With r2SCAN, we obtain for Y17Bi3HF59 in Pm a ρ of 5.53 g/cm^3, an energy relative to competing phases of 27 meV/atom and a cohesive energy Ec of 5.77 eV/atom.

Calculations on triclinic K3V5O14 (potassium pentavanadate) in P-1, triclinic with r2SCAN+rVV10 yield a ρ of 3.16 g/cm^3, an energy relative to competing phases of 24 meV/atom and a cohesive energy Ec of 5.61 eV/atom.

With r2SCAN, we obtain for cubic NaCu2 in Fd-3m, cubic a ρ of 5.47 g/cm^3, an energy relative to competing phases of 126 meV/atom, a cohesive energy Ec of 2.83 eV/atom and an electronic density of states at the Fermi level N(EF) of 0.27 per eV per atom.

Experiment gives Mo2S3 (monoclinic, P21/m) a density of 5.91 g/cm³. With r2SCAN+rVV10, we obtain for Mo2S3 in P-1 a ρ of 5.77 g/cm^3, an energy relative to competing phases of 42 meV/atom and a cohesive energy Ec of 5.10 eV/atom.

Calculations on hexagonal W2MoS6 in P63/mcm, hexagonal with r2SCAN+rVV10 yield a ρ of 6.61 g/cm^3, an energy relative to competing phases of 3 meV/atom and a cohesive energy Ec of 5.52 eV/atom.

With r2SCAN, we obtain for trigonal Cu9Zn7Ga2 in P-31m, trigonal a ρ of 8.59 g/cm^3, an energy relative to competing phases of 16 meV/atom, a cohesive energy Ec of 2.94 eV/atom and an electronic density of states at the Fermi level N(EF) of 0.23 per eV per atom.

With r2SCAN, we obtain for rhombohedral La16Al15SbO48 in R3, rhombohedral a ρ of 6.52 g/cm^3, an energy relative to competing phases of 56 meV/atom and a cohesive energy Ec of 6.70 eV/atom.

With r2SCAN+rVV10, we obtain for orthorhombic In4S3 in Pnnm, orthorhombic a ρ of 5.20 g/cm^3, an energy relative to competing phases of 21 meV/atom and a cohesive energy Ec of 3.42 eV/atom.

With vdW-DF3-opt2, we obtain for tetragonal K4Bi2O in I4/mmm, tetragonal a ρ of 4.92 g/cm^3, an energy relative to competing phases of 112 meV/atom and an electronic density of states at the Fermi level N(EF) of 0.13 per eV per atom.

With r2SCAN+U, we obtain for trigonal Ca2VO3 in P-3m1, trigonal a ρ of 4.03 g/cm^3 and an energy relative to competing phases of 27 meV/atom.

With r2SCAN, we obtain for rhombohedral SrSi(BO3)2 in R-3, rhombohedral a ρ of 3.81 g/cm^3, an energy relative to competing phases of 82 meV/atom and a cohesive energy Ec of 6.45 eV/atom.

Calculations on rhombohedral V2Co3Sn2 in R3m, rhombohedral with r2SCAN yield a ρ of 8.44 g/cm^3, an energy relative to competing phases of 40 meV/atom, a cohesive energy Ec of 4.34 eV/atom and an electronic density of states at the Fermi level N(EF) of 0.39 per eV per atom.

Calculations on trigonal Na3WSb3Te2O18 in P3, trigonal with r2SCAN+rVV10 yield a ρ of 5.94 g/cm^3, an energy relative to competing phases of 36 meV/atom and a cohesive energy Ec of 4.49 eV/atom.

Calculations on AgRh3As2Se6 in P1 with r2SCAN+rVV10 yield a ρ of 7.65 g/cm^3, an energy relative to competing phases of 54 meV/atom, a cohesive energy Ec of 4.04 eV/atom and an electronic density of states at the Fermi level N(EF) of 0.26 per eV per atom.

When Ti3O5 (monoclinic, C2/m) is measured, the density is 4.24 g/cm³ (X-ray density). Calculations on orthorhombic Ti3O5 (trititanium pentoxide) in Cmc21, orthorhombic with r2SCAN+U yield a ρ of 3.92 g/cm^3.

Calculations on orthorhombic CaCoRh2O5 in Cmcm, orthorhombic with r2SCAN+U yield a ρ of 6.59 g/cm^3 and an energy relative to competing phases of 64 meV/atom.

With r2SCAN, we obtain for monoclinic MgZr4N6 in C2/c, monoclinic a ρ of 5.55 g/cm^3, an energy relative to competing phases of 28 meV/atom and a cohesive energy Ec of 6.54 eV/atom.

Experiment gives GeO2 (amorphous, vitreous) a density of 3.637 g/cm³ (298 K). Experiment gives GeO2 (tetragonal, P42/mnm) a cohesive energy of 4.9919 eV per atom (0 K). With r2SCAN, we obtain for α-PbO2-type GeO2 in Pbcn a ρ of 6.35 g/cm^3, an energy relative to competing phases of 36 meV/atom and a cohesive energy Ec of 4.97 eV/atom.

With HSE06, we obtain for orthorhombic Ca3Si2C2 in Cmmm, orthorhombic a ρ of 2.30 g/cm^3 and an energy relative to competing phases of 57 meV/atom.

When MoGe2 (I4/mmm) is measured, the density is 8.91 g/cm³ (β, MoSi2 type, X-ray). Calculations on beta-MoGe2 in I4/mmm with PBEsol yield a ρ of 9.00 g/cm^3, an energy relative to competing phases of 7 meV/atom and an electronic density of states at the Fermi level N(EF) of 0.21 per eV per atom.

In the lab, MgTe (phase not stated) shows a cohesive energy of 571 kJ/mol (heats of formation). In the lab, MgTe (wurtzite, P63mc) shows a density of 3.86 g/cm³ (calculated (X-ray) density). With r2SCAN+rVV10, we obtain for MgTe in Fm-3m a ρ of 4.85 g/cm^3, an energy relative to competing phases of 36 meV/atom and a cohesive energy Ec of 3.15 eV/atom.

With r2SCAN, we obtain for monoclinic Zn15In2P12 in C2/c, monoclinic a ρ of 4.70 g/cm^3, an energy relative to competing phases of 24 meV/atom and a cohesive energy Ec of 2.59 eV/atom.

With r2SCAN+rVV10, we obtain for rhombohedral LuZnPO in R-3m, rhombohedral a ρ of 7.66 g/cm^3, an energy relative to competing phases of -15 meV/atom and a cohesive energy Ec of 5.22 eV/atom.

Calculations on orthorhombic LiAlSi3As4 in Pmc21, orthorhombic with r2SCAN+rVV10 yield a ρ of 3.49 g/cm^3, an energy relative to competing phases of 53 meV/atom and a cohesive energy Ec of 3.84 eV/atom.

Experimentally, VO2 (P21/c) has a density of 4.65 g/cm³. Experimentally, VO2 (P21/c) has a cohesive energy of 5.96 eV per atom (heats of formation). Calculations on tetragonal VO2 (vanadium dioxide) in P42nm, tetragonal (NM calculation) with r2SCAN yield a ρ of 4.76 g/cm^3, a cohesive energy Ec of 6.01 eV/atom and an electronic density of states at the Fermi level N(EF) of 0.943 per eV per atom.

With r2SCAN, we obtain for LaSiBO5 in P31 a ρ of 4.64 g/cm^3, an energy relative to competing phases of -26 meV/atom and a cohesive energy Ec of 6.87 eV/atom.

In the lab, Zr2InC (P63/mmc) shows a density of 7.1 g/cm³ (theoretical density from lattice parameters). Calculations on Zr2InC in R-3m with r2SCAN yield a ρ of 6.99 g/cm^3, an energy relative to competing phases of 21 meV/atom, a cohesive energy Ec of 6.16 eV/atom and an electronic density of states at the Fermi level N(EF) of 0.27 per eV per atom.

With r2SCANh, we obtain for Re3CoOs in P21/m a ρ of 19.58 g/cm^3 and an energy relative to competing phases of 84 meV/atom.

With r2SCAN+rVV10, we obtain for monoclinic PbSnSe2 in P21/c, monoclinic a ρ of 7.17 g/cm^3, an energy relative to competing phases of 13 meV/atom and a cohesive energy Ec of 3.55 eV/atom.

With r2SCAN, we obtain for monoclinic PtPHSe in Pc, monoclinic a ρ of 6.95 g/cm^3, an energy relative to competing phases of 50 meV/atom and a cohesive energy Ec of 3.90 eV/atom.

Calculations on trigonal BaPb2F6 in P-3m1, trigonal with r2SCAN+rVV10 yield a ρ of 6.87 g/cm^3, an energy relative to competing phases of 14 meV/atom and a cohesive energy Ec of 4.62 eV/atom.

With r2SCAN+rVV10, we obtain for orthorhombic Sb2TeSe2 in Pnma, orthorhombic a ρ of 5.97 g/cm^3, an energy relative to competing phases of 25 meV/atom and a cohesive energy Ec of 2.90 eV/atom.